Computed values

ZrSb (Cmcm) by r2SCAN (remark: the magnetic order is undecided) → net spin moment 0.06 μB/atom
SiHCl (P2₁/m) by HSE06 → computed minimum vertical gap between the valence and conduction bands 3.38 eV
Rb₂AlBiH₂ (Imm2) by r2SCAN → mean atomic volume 27.3 Å³ per atom
Cs2KCoF6 (Fm-3m) by r2SCAN+U → computed minimum vertical gap between the valence and conduction bands 2.49 eV